amorphous InGaZnO4 (cooled at 3 K/ps), O atom (of a hydroxyl; neighbours Zn at 1.94 Å (which has 4 O), In at 2.11 Å (5 O); H at 0.990 Å; 0.99 Å from the defect) at interstitial H (charge +1; as a hydroxyl; nearest metals Zn at 2.5 Å, In at 2.6 Å, Ga at 2.9 Å, Zn at 2.9 Å and Zn at 3.1 Å); LAK ΔSCF on r2SCAN geometries (remark: a learned potential made the glass; includes a lasting rearrangement of the glass; without the cell's charged background, about 0.2 eV higher per unit of positive charge); O 1s core-level shift (CLS) from the mean O binding energy in the pristine film 1.11 eV
amorphous ZrO$_{2}$ film on amorphous Al$_{2}$O$_{3}$, O atom (bonded to 3 Al at 1.77 to 1.84 Å; 2.6 Å from the defect's centre; 3.8 Å into the amorphous Al2O3 from the interface) at an O vacancy (charge +2; 5.2 Å into the amorphous Al2O3 from the interface) in a stack; r2SCAN ΔSCF on HSE06 geometries (remark: atoms' shifts narrowly missed their lab check; one small model of the interface; includes a wider rearrangement of the stack; includes this model's interface dipole); oxygen 1s binding energy minus its average over the interior of the amorphous ZrO$_{2}$ lacking the defect 1.35 eV
amorphous oxide of In and Zn in the atomic ratio 5:1, O atom (neighbours Zn at 2.03 Å (which has 4 O), In at 2.15 Å (5 O), In at 2.28 Å (5 O), In at 2.32 Å (5 O); 2.6 Å from the defect) at an O vacancy (charge +2; the missing O was bonded to 4 In and 1 Zn; nearest metals Zn at 2.2 Å, In at 2.5 Å, In at 2.6 Å, In at 2.7 Å and In at 2.8 Å); LAK ΔSCF on r2SCAN geometries (remark: not checked against measurements; a learned potential made the glass; without the cell's charged background, about 0.2 eV higher per unit of positive charge); O 1s core-level shift (CLS) from the mean O binding energy in the pristine film 0.36 eV
SiO$_{2}$ on polar 4H-SiC surfaces, O atom (bonded to 2 Si at 1.60 to 1.61 Å with an angle of 144°; 5.6 Å into the amorphous SiO2 from the interface at the Si face (0001) of 4H-SiC) in a stack; HSE06 ΔSCF (remark: atoms' shifts narrowly missed their lab check; one small model of the interface); O 1s binding energy shift relative to the average inside the amorphous SiO$_{2}$ 0.01 eV